Computed values

DFT-r2SCAN predicts that the magnesium cadmium oxide MgCdO2 [C2/c, monoclinic] (remark: without LO-TO splitting) has a highest optical phonon frequency at Γ of 566 1/cm. r2SCAN+SOC predicts that BeSiBi2 [I-42d] has a ΔH_f of 0.3 eV/atom. DFT-PBEsol gives Hg2Zn2Se3Te [P-4m2, tetragonal] (remark: without LO-TO splitting) a highest optical phonon frequency at Γ of 201 1/cm. r2SCAN+D3(BJ) predicts that GaPOSe2S [P1] (remark: doubtful) has a CBM effective mass of 0.90 mₑ. PET-OMat-S (machine-learned potential) gives the lutetium aluminum nitride Lu4Al3N7 [R3m, rhombohedral] a modulus of rigidity (Hill average) of 116.7 GPa, an E_VRH of 291.9 GPa, an elastic tensor component C11 of 363.4 GPa, an elastic tensor component C12 of 135.9 GPa, an elastic tensor component C13 of 79.55 GPa and an elastic tensor component C33 of 434.5 GPa. DFT-PBEsol gives the potassium sodium yttrium chloride KNa2YCl6 [R3, rhombohedral] (remark: without LO-TO splitting) a highest optical phonon frequency at Γ of 262 1/cm. OFR2 predicts that CaFCl [R-3m, rhombohedral] has a calculated band gap of 5.7 eV. BLYP predicts that Na3Ag3As2 [R-3m] has a CBM effective mass of 0.16 mₑ. rev-vdW-DF2 predicts that SrC2 (strontium carbide) [P4_2/mnm, tetragonal] has a calculated band gap of 1.9 eV. EAM (force field) predicts that TaMo5 intermetallic [Cmmm, orthorhombic] (pressure: 10 GPa) has a cell volume per atom of 15 Å³/atom. PET-OMAD-S (machine-learned potential) predicts that Cs2GeCl5I [I4mm, tetragonal] has a B_0 of 11 GPa. DFT-HSE06 gives RbMgH2Cl [P4/mmm, tetragonal] a calculated band gap of 2.9 eV.